First-principles data

Q: What does PBE give for La5OsAl3 (P63/mcm)?
A: The volume is 29.4 Å³/atom.

Task: estimate the r²SCANh result for CsRu(PO4)2 (P-3).
Answer: energy of formation -2.02 eV/atom

Q: What does r2SCAN give for PbCdTi2O6 (R-3)?
A: The density is 6.01 g/cm³ and the cohesive energy is 5.56 eV/atom.

As measured, Cs2NaInF6 (Fm-3m) has a density of 4.87 g/cm³ (K2NaCrF6 type, X-ray density).
Q: What does PBE0 give for double perovskite Cs2NaInF6?
A: The calculated least direct gap is 8.56 eV, the density is 4.77 g/cm³ and the energy above competing phases is -33 meV/atom.

Task: estimate the HSE06+D3 result for Lu2ZnSe4 (Fd-3m).
Answer: calculated band gap 1.05 eV

Task: estimate the PBE result for Li5Y2Al3Si4 (Immm).
Answer: net moment 0.00 μB/atom

Task: estimate the r2SCAN result for TlCdVO4 (P1).
Answer: energy of formation -1.87 eV/atom

Task: estimate the GW (G₀W₀@r²SCAN) result for Hg4SeF2 (Fmm2) (start: r²SCAN).
Answer: calculated band gap 1.94 eV

Q: What does PBE give for Tb2CuGe4O12 (P-1) (remark: 4f moments left out)?
A: The largest atomic moment is 0.63 μB, the magnetisation is 0.00 T and the lead of parallel spins over the best other order is -1 meV per magnetic atom.

Q: What does r2SCAN give for Y2MgSi2 (P4/mbm)?
A: The volume is 21.8 Å³/atom.

Q: What does r²SCAN+rVV10 give for TiTa2S6 (P-31m)?
A: The volume is 19.4 Å³/atom.

Q: What does r²SCANh give for cubic perovskite RbTaO3?
A: The calculated least direct gap is 3.78 eV, the density is 8.02 g/cm³ and the energy above competing phases is 28 meV/atom.

Task: estimate the HSE06 result for AgScSe2 (C2).
Answer: calculated least direct gap 1.65 eV

Q: What does HSE06 with spin-orbit coupling give for CsBiS2 (R-3m)?
A: The excess of the least direct gap over the band gap by HSE06 with spin-orbit coupling is 0.40 eV and the narrowing of HSE06's band gap by spin-orbit coupling is 0.55 eV.

Q: What does r2SCAN give for BaSrTiGeO6 (F-43m)?
A: The energy of formation is -2.92 eV/atom.

Task: estimate the PBE result for NbNi8 (I4/mmm).
Answer: energy of formation -0.14 eV/atom